DFT results

rVV10 run on TiS2 in P63/mmc, sheet, 3 layers finished: ionization energy = 6.4 eV
SCAN run on CaF2-type NiSi2 finished: near-Fermi-level density of states (DOS, window half-width ≈ 0.2 eV) = 0.276 states/eV per atom, average v_F = 6.691 10⁵ m/s
LDA run on Hf2TiCN2 (010) in Imm2, No. 44, film thickness 9.0 Å finished: electron work function = 3.0 eV
HSE06@PBE run on 2H-CdI2 in P-3m1, sheet, 2 layers finished: ionization energy = 6.8 eV
LDA run on NbW2Mo3S6Se6 in P-62m (remark: doubtful: it includes the strain energy of another functional's geometry) finished: formation enthalpy = -0.9 eV atom⁻¹
RPBE run on ilmenite-type MnNiO3, neutral point defect Vac_O, 40-atom cell, chemical potentials of the pure elements (remark: doubtful: it includes the strain energy of another functional's geometry) finished: formation enthalpy = 2.9 eV
PBE+D3(BJ) run on BiSb3Te6 in Pm finished: atomic volume = 32 Å^3/atom
GGA-PBE run on SnMgO2 (100) in P4/nmm, No. 129, film thickness 9.3 Å finished: ionization energy = 4.9 eV
GGA-PBE run on In4GaBi5 (100) in I-4m2, No. 119, film thickness 9.6 Å finished: E_surf = 0.3 J m⁻²
HSE06@PBE run on PbS in P6_3mc, No. 186, neutral point defect Vac_S, supercell size: 36 atoms finished: theoretical maximum gap around the Fermi energy = 0.539 eV [experimental value: undoped PbS (Fm-3m): band gap 0.4 eV (298 K)]
PBE+D3(BJ) run on Cd2SeTe in P3m1, No. 156 finished: theoretical maximum gap around the Fermi energy = 0.355 eV, theoretical E_LUMO − E_HOMO = 0.355 eV
LDA run on RuO2 in P4_2/mnm, No. 136 finished: near-Fermi-level density of states (DOS, window half-width ≈ 0.2 eV) = 0.609 states/eV per atom